{"formula": "ordered Sn0.5Ge0.25Si0.25", "sg": "No. 8", "case": "+1.6% uniaxial strain along [100], other dimensions held", "xc": "LDA", "computed energy band gap [eV]": 0.00}
{"formula": "ordered Hf0.2Zr0.8Se2", "sg": "No. 87", "xc": "SevenNet-0 (machine-learned potential)", "lowest optical phonon frequency at Γ (imaginary shown as negative) [1/cm]": 46.67}